Crystal; Symmetry; System; Theory; Remark; Result
hydroxylated wurtzite ZnO(10-10) with 3.0 terminal OH, 3.0 bridging OH and 3.0 H2O per nm²; -; "F atom (in F6Mo; bonded to Mo, and to Zn of the surface; one of 3 alike) of reacted MoF6 (turned into F6MoO (with O from the slab, on Zn)), coverage 0.75 per nm²"; r²SCAN on r²SCAN+rVV10 geometries; other products may be lower; "Bader charge on F in the ground state -0.73 e; net Bader charge of the core-ionized fluorine atom, core-hole charge included -0.03 e; increase in the adsorbate's Bader electron population with the core hole (an overestimate of the charge transfer) 0.25; difference between the highest and lowest initial-state F 1s shifts of like atoms 0.22 eV"
bare GaAs(110); -; "F atom (bonded to Ga of the surface; F-surface Ga 1.77 Å) of reacted NF3 (split into FN (on As and Ga) and 2 × F (on Ga)), coverage 0.74 per nm²"; r²SCAN on r²SCAN+rVV10 geometries; other products may be lower; "Bader charge on F in the ground state -0.74 e; net Bader charge of the core-ionized fluorine atom, core-hole charge included 0.00 e; increase in the adsorbate's Bader electron population with the core hole (an overestimate of the charge transfer) 0.29"
β-Ga2O3(010) fluorinated with 2.9 terminal F and 8.7 bridging F per nm²; -; "surface F atom (bonded to Ga, and to Hf of the adsorbate; 0.3 Å below the adsorbate-free surface's top heavy atom; one of 3 alike) beside reacted HfCl4 (split into Cl3Hf (on F and Ga) and Cl (on Ga)), coverage 0.73 per nm²"; r²SCAN on r²SCAN+rVV10 geometries; "the surface is metastable, as it has a lower form; other products may be lower"; "Bader charge on F in the ground state -0.75 e; net Bader charge of the core-ionized fluorine atom, core-hole charge included -0.02 e; difference between the highest and lowest initial-state F 1s shifts of like atoms 0.10 eV"
rhombohedral LAO; R-3c, no. 167; complex of a F dopant on an O site and a Mg dopant on an Al site, charge 0, atom: F with 1 Al at 1.94 Å, 1 Mg at 2.02 Å and 4 La at 2.59 to 2.91 Å, part of the defect; r2SCAN meta-GGA; -; ground-state Bader charge of F -0.89 e
α-calcium fluoride; -; complex of a La dopant on a Ca site and a F vacancy, charge 0; r2SCAN meta-GGA; -; "average Bader charge of 3 F atoms 2.4 Å from the defect center -0.85 e; average Bader charge of 3 Ca atoms 2.9 Å from the defect center 1.58 e; average Bader charge of 3 F atoms 3.0 Å from the defect center -0.84 e; average Bader charge of 3 F atoms 3.6 Å from the defect center -0.87 e; QTAIM charge of a single F atom 3.7 Å away from the defect centre -0.85 e; average Bader charge of 2 F atoms 4.0 Å from the defect center -0.85 e"
Ti2CN; I41/amd, no. 141; V_N–F complex, F next to 6 Ti; r2SCAN meta-GGA; -; "q_Bader(F) -0.88 e; V_Bader(F) 10.1 Å³"
bare monoclinic HfO2(001); -; "F atom (in C4F4; bonded to C, and to Hf of the surface) of reacted hexafluorobutadiene (split into C4F4 (on Hf and O) and 2 × F (on Hf)), coverage 0.95 per nm²"; r²SCAN on r²SCAN+rVV10 geometries; "the surface is metastable, as it has a lower form; other products may be lower"; "Bader charge on F in the ground state -0.62 e; net Bader charge of the core-ionized fluorine atom, core-hole charge included 0.03 e; increase in the adsorbate's Bader electron population with the core hole (an overestimate of the charge transfer) 0.25"
pristine surface of amorphous Al2O3; -; "F atom (bonded to W, and to Al of the surface; one of 2 alike) of intact adsorbed WF6, coverage 0.90 per nm²"; r²SCAN on r²SCAN+rVV10 geometries; "one small patch, and a learned potential made the glass; partly dissociated, with a bond stretched by over 18%; at best metastable, as a reacted form is lower"; "Bader charge on F in the ground state -0.78 e; net Bader charge of the core-ionized fluorine atom, core-hole charge included -0.02 e; increase in the adsorbate's Bader electron population with the core hole (an overestimate of the charge transfer) 0.12; difference between the highest and lowest initial-state F 1s shifts of like atoms 0.08 eV"